Simulation summary

## Si, complex of a substitutional gold dopant and a substitutional nitrogen dopant, charge 0, C3v symmetry, local vibrational mode: the only one, 2-fold degenerate
HSE06 at r2SCAN's lattice results
remark: the ground state's spin is unsure; another spin is lower in r2SCAN
harmonic vibrational frequency (64-site supercell, single k-point): 653 cm-1

## (101)-oriented alpha-cristobalite SiO$_{2}$ with 4.9 Q3 Si-OH surface sites per nm², band of the O-H stretch of OH bonded to Si (one mode per cell) at the reacting site after the step O-SiH2I* + H2O → O-SiH2(OH)* + HI (earlier: SiH2I2 binds at O-H and loses I as HI), computational cell 1.6 nm² in area
r2SCAN+rVV10 results
remark: such values missed their lab check in r2SCAN+rVV10; the product may have lower forms
wave number (harmonic): 3768 cm-1
anharmonicity-corrected wavenumber (Morse model): 3577 cm-1
vibrational wavenumber in the harmonic approximation with hydrogen exchanged for deuterium: 2744 cm-1